Compound & Case & Theory & Remark & Mo 3d5/2 binding energy (referenced to the Fermi level, calibrated to one measured line) [eV] & Mo 3d5/2 CLS relative to the substrate component [eV] & Mo 3d5/2 CLS in the initial-state approximation, relative to the substrate peak [eV] & Mo 3d5/2 final-state shift vs. the substrate line [eV] \\
\hline
O(2×1)/Mo(110) with threefold-hollow adsorption at θ_O = 0.5 & surface Mo atom (bonded to 2 O and 10 Mo, and to N of the adsorbate; 1.0 Å below the adsorbate-free surface's top heavy atom) beside intact adsorbed ZrCp(NMe2)3, coverage 0.89 per nm² & r2SCAN ΔSCF on r2SCAN+rVV10 geometries & its lab check passed, but had no case like this; at best metastable, as a reacted form is lower & 228.32 & 0.42 & 0.44 & -0.02 \\